First-principles data

| crystal | case | method | remark | result |
|---|---|---|---|---|
| dissociation of adsorbed CH3CH2CH into adsorbed CH3CH2C and H on Ni/Si-terminated NiSi(010) (b < a < c setting) | - | RPBE//rev-vdW-DF2 | - | transition-state energy relative to the adsorbed reactant 0.89 eV |
| the reaction SiI3CH2CHCH2* → SiI2CH2CHCH2* + I* on Co/Si-terminated CoSi(100) | - | r2SCAN+rVV10//rev-vdW-DF2 | the same calculation in rev-vdW-DF2 missed its lab check; the slab's lower magnetic state isn't used | transition-state energy relative to the adsorbed reactant 0.25 eV; ETS − E(gas-phase reactant) -2.41 eV |
| transfer of CO from adsorbed Mo(CO) to the Mo(321) surface, leaving a Mo adatom | - | r2SCAN+rVV10//rev-vdW-DF2 | the same calculation in rev-vdW-DF2 missed its lab check | transition-state energy relative to the adsorbed reactant 0.66 eV |
| elementary step Al(N(CH3)2)Cl* → AlCl* + N(CH3)2* over γ-TiAl(110) with Al termination | - | r2SCAN+rVV10//rev-vdW-DF2 | the same calculation in rev-vdW-DF2 missed its lab check; the slab's lower magnetic state isn't used | transition-state energy relative to the adsorbed reactant 1.00 eV |
| reaction Al(iPr-amd)(CH3)2* → Al(CH3)2* + iPr-amd* on Al-terminated θ-CuAl2(001) | iPr-amd: N,N'-diisopropylacetamidinate | RPBE//rev-vdW-DF2 | the reactant is unbound in this method, so this means little; the top lies below the separated reactants or products | transition-state energy relative to the adsorbed reactant -0.19 eV |
| the reaction star-C4* → CCC* + C* on Si-terminated tetragonal MoSi2(112) | star-C4: three bare carbon atoms around a fourth | optB88-vdW//rev-vdW-DF2 | the same calculation in rev-vdW-DF2 missed its lab check; the surface itself rearranges | transition-state energy relative to the adsorbed reactant 0.90 eV |
| the reaction cyclo[CH2CH2CH2CH2CH2CH2CH2CH]* → cyclo[CH2CH2CH2CH2CH2CH2CHCH]* + H* on Si-terminated IrSi(011) (axes b < a < c) | - | r2SCAN+rVV10//rev-vdW-DF2 | the same calculation in rev-vdW-DF2 missed its lab check | transition-state energy relative to the adsorbed reactant 1.00 eV |
| elementary step CH3CH2I* + * → C2H5* + I* on Co(0001) | - | RPBE//rev-vdW-DF2 | the barrier may be too low, as DFT didn't follow the whole path | transition-state energy relative to the adsorbed reactant 0.30 eV; ETS − E(gas-phase reactant) 0.15 eV |
| RuCl2(CO)* dissociation to RuCl2* + CO* over the Ru/Si-terminated CsCl-type RuSi(110) slab | - | RPBE//rev-vdW-DF2 | - | transition-state energy relative to the adsorbed reactant 1.12 eV |
| reaction CH4* → CH3* + H* on Si-terminated ZrSi2(021) (axes c < a < b) | - | r2SCAN+rVV10//rev-vdW-DF2 | the same calculation in rev-vdW-DF2 missed its lab check | transition-state energy relative to the adsorbed reactant 1.26 eV; ETS − E(gas-phase reactant) 1.13 eV |
| reaction Ru(dmbd)(CO)3* → Ru(dmbd)(CO)2* + CO* on Ru(0001) precovered with 5.0 O per nm² | 1.59 nm² cell, dmbd: 2,3-dimethylbutadiene | rev-vdW-DF2 | this method missed its lab check on clean surfaces' barriers | transition-state energy relative to the adsorbed reactant 0.09 eV; ETS − E(gas-phase reactant) -2.93 eV; ΔEa,app (covered − clean), with gas-phase reference states 0.63 eV |
| bond scission in Ta(CH3)2(NH2)Cl2* to give Ta(CH3)(NH2)Cl2* and CH3* on the N-terminated ε-TaN(10-11) slab | - | rev-vdW-DF2 | this method missed its lab check | transition-state energy relative to the adsorbed reactant 0.39 eV |
| the reaction CH3CH2CH3* → CH3CHCH3* + H* on Si-terminated C54-TiSi2(111) | - | optB88-vdW//rev-vdW-DF2 | the same calculation in rev-vdW-DF2 missed its lab check | transition-state energy relative to the adsorbed reactant 1.52 eV; ETS − E(gas-phase reactant) 1.15 eV |
| elementary step CH2C(CH2)OH* + * → CH2C(CH2)O* + H* on Cu(111) | - | optB88-vdW//rev-vdW-DF2 | the same calculation in rev-vdW-DF2 missed its lab check | transition-state energy relative to the adsorbed reactant 0.92 eV |
| elementary step W(CH2)(CH3)* + * → W(CH3)* + CH2* on W(110) | - | optB88-vdW//rev-vdW-DF2 | the same calculation in rev-vdW-DF2 missed its lab check | transition-state energy relative to the adsorbed reactant 0.51 eV |
| CHC* → CH* + C* on Ir(211) | - | RPBE//rev-vdW-DF2 | - | transition-state energy relative to the adsorbed reactant 1.32 eV |
| step Al(N(CH3)2)F2* → AlF2* + N(CH3)2* on the Al/Ir-terminated IrAl(110) surface | - | r2SCAN+rVV10//rev-vdW-DF2 | the same calculation in rev-vdW-DF2 missed its lab check | transition-state energy relative to the adsorbed reactant 0.91 eV; ETS − E(gas-phase reactant) -1.99 eV |
| dissociation of adsorbed N2 to 2 adsorbed N atoms on the Si termination of PtSi(011) (cell with b < a < c) | - | rev-vdW-DF2 | this method missed its lab check; a structure isn't fully relaxed; the surface itself rearranges; a much lower path may exist | transition-state energy relative to the adsorbed reactant 3.21 eV; ETS − E(gas-phase reactant) 3.10 eV |
| the reaction CH2CH2CHC* → CHCH2CHC* + H* on Rh(211) | - | r2SCAN+rVV10//rev-vdW-DF2 | the same calculation in rev-vdW-DF2 missed its lab check; the slab's lower magnetic state isn't used | transition-state energy relative to the adsorbed reactant 0.46 eV |
| loss of one Cl from SiClOC(CH3)(CHC(CH3)(O))* to form SiOC(CH3)(CHC(CH3)(O))* and Cl* on Si-terminated NiSi2(111) | - | r2SCAN+rVV10//rev-vdW-DF2 | the same calculation in rev-vdW-DF2 missed its lab check | transition-state energy relative to the adsorbed reactant 0.85 eV |
| decomposition of chemisorbed or physisorbed Ti(NH)Br2 to surface-bound TiNBr2 and H on N/Ti-terminated TiN(100) | - | optB88-vdW//rev-vdW-DF2 | the same calculation in rev-vdW-DF2 missed its lab check | transition-state energy relative to the adsorbed reactant 1.29 eV |
| decomposition of chemisorbed or physisorbed CH2NH2 to surface-bound CHNH2 and H on Al/Ni-terminated NiAl(110) | - | optB88-vdW//rev-vdW-DF2 | the same calculation in rev-vdW-DF2 missed its lab check | transition-state energy relative to the adsorbed reactant 0.72 eV |
| H loss from adsorbed CH3O to give HCHO* and H* on β-Mo2N(001) with Mo/N termination | - | optB88-vdW//rev-vdW-DF2 | the same calculation in rev-vdW-DF2 missed its lab check | transition-state energy relative to the adsorbed reactant 0.81 eV |
| C-O bond scission in adsorbed CO to give C* + O* on Al/Rh-terminated RhAl(110) | - | RPBE//rev-vdW-DF2 | - | transition-state energy relative to the adsorbed reactant 3.08 eV; ETS − E(gas-phase reactant) 1.56 eV |
| the reaction Ni(tmeda)Cl2* → Ni(tmeda)Cl* + Cl* on Ni-terminated δ-Ni2Si(100) (axes b < a < c) | tmeda: tetramethylethylenediamine | RPBE//rev-vdW-DF2 | may be bound too weakly, as this method favours another spin | transition-state energy relative to the adsorbed reactant 0.26 eV; ETS − E(gas-phase reactant) -0.62 eV |
| SiH3Cl* → SiH2Cl* + H* step on the Si-terminated RhSi(011) slab (MnP prototype, axes b < a < c) | - | rev-vdW-DF2 | this method missed its lab check | transition-state energy relative to the adsorbed reactant 0.18 eV; ETS − E(gas-phase reactant) -0.43 eV |
| the reaction CH2OH* → CHOH* + H* on Si-terminated CoSi2(111) | - | optB88-vdW//rev-vdW-DF2 | the same calculation in rev-vdW-DF2 missed its lab check | transition-state energy relative to the adsorbed reactant 0.55 eV |
| decomposition of chemisorbed or physisorbed Hf(NH2)Cl4 to surface-bound Hf(NH2)Cl3 and Cl on Hf/N-terminated HfN(100) | - | rev-vdW-DF2 | this method missed its lab check; the program warned about an electronic state | transition-state energy relative to the adsorbed reactant 0.70 eV |